Calculated properties

| Compound | Symmetry | Functional | Result |
|---|---|---|---|
| Sr3SnRuO7 | I4mm | r2SCAN | mean Bader charge (Sr) 1.62 e; mean Bader charge (Sn) 2.62 e; mean Bader charge (Ru) 1.83 e; mean Bader charge (O) -1.33 e |
| AgBi2TeO8 | C2/m | r2SCAN | mean Bader basin volume (Ag) 15.5 Å³; mean Bader basin volume (Bi) 16.0 Å³; mean Bader basin volume (Te) 8.9 Å³; mean Bader basin volume (O) 13.8 Å³ |
| TiNbZn2 | P4/mmm, no. 123 | r2SCAN | net moment 0.00 μB/atom |
| Pt4Cu3 | R3 | r2SCAN | field gradient Vzz (Cu) 0.77 ×10²¹ V/m²; field gradient's asymmetry (Cu) 0.34; quadrupole coupling size (Cu) 4.11 MHz; highest NQR line (Cu) 2.09 MHz |
| FePtCu2 | I4/mmm, no. 139 | r2SCAN | sizes of spin moments (with spin-orbit coupling, Fe) 3.26 μB; sizes of spin moments (with spin-orbit coupling, Pt) 0.27 μB; net spin moment (with spin-orbit coupling) 3.54 μB per formula unit |
| BaAuTeF | P4/nmm, no. 129 | r²SCAN+rVV10 | energy above hull 56 meV/atom; cohesive energy 4.45 eV/atom; density 8.37 g/cm³; formation energy with spin-orbit coupling -2.076 eV/atom |
| Ca4Cu2Ga3 | C2/m, no. 12 | r2SCAN | volume 23.4 Å³/atom |
| La4Y3MgTe8 | R-3m, no. 166 | r²SCAN+rVV10 | mean Bader charge (La) 1.43 e; mean Bader charge (Y) 1.68 e; mean Bader charge (Mg) 1.64 e; mean Bader charge (Te) -1.55 e |
| Ca2LaNiPt8 | R-3m | r2SCAN | nearest neighbours (Ni–Pt) 2.57 Å; nearest neighbours (Pt–Pt) 2.70 Å; nearest neighbours (Ca–Pt) 3.05 Å; nearest neighbours (La–Pt) 3.12 Å |
| SrIr2Zn3 | Cmcm, no. 63 | r2SCAN | interband ε2 (3 eV) 7.3; interband ε2 (5 eV) 7.0 |
| NdCrAsO | P4/nmm | r2SCAN | mean interband ε2 from 800 to 2500 nm 8.0 |
| Rb7Mn12Sb12 | C2/m | r²SCAN+rVV10 | largest spin moment within a sphere 4.17 μB |
| VSiO3 | C2/c | HSE06 | calculated band gap 3.43 eV |
| Na3YbCl6 | R3, no. 146 | r²SCAN+rVV10 | mean Bader charge (Na) 0.89 e; mean Bader charge (Yb) 2.07 e; mean Bader charge (Cl) -0.79 e |
| Cs2AmCl6 | I4/mmm, no. 139 | r²SCAN+rVV10 | electron mass (in the ab plane) 5.3 m_e; electron mass (along c) 5.8 m_e |
| BiFeOTe2 | P1, no. 1 | HSE06 | calculated band gap 0.00 eV |